formula & symmetry & case & theory & remark & result \\
\hline
ordered Zn₀.₅Hg₀.₅S & Pmn2₁ & - & PBE0@PBE & - & computed E_gap 2.2 eV \\
magnesium arsenide & Pn-3m & - & PBEsol & - & me* 0.08 m0 \\
HgAs2 & I4122 & - & PET-OMAD-S (machine-learned potential) & - & elastic tensor component C44 27.80 GPa; Γ-point frequency of the computational cell's topmost phonon branch 245.8 cm-1; polycrystalline Poisson's ratio ν (Hill average) 0.309 \\
lithium tetraselenophosphate & I-42m & - & HSE06@PBE & - & computed E_gap 2.9 eV \\
AsCrNbPW₂ & P4mm & SL with (m, n) = (1, 1) & r2SCAN & - & density of states within about 0.4 eV of the Fermi energy 0.493 states/eV per atom \\
Ga2PSb & Cm & - & revPBE+D3(BJ) & - & formation energy -0.2 eV/atom \\
SnTe₂Zn & - & 2D form, parallel-stacked bilayer, Te on top of Zn & r2SCAN+D3(BJ) & doubtful & ionization potential (IP) 5.9 eV \\
Ge₂SSe₂Sn₂Te & Pm & SL with (m, n) = (4, 4) & rev-vdW-DF2 & - & density 5.529 g/cm^3; mean NN distance 2.659 angstrom; cell length a 4.581 angstrom; lattice parameter b 4.052 angstrom; cell parameter along the c axis 22.66 angstrom; lattice angle β of the conventional cell 90.24 deg \\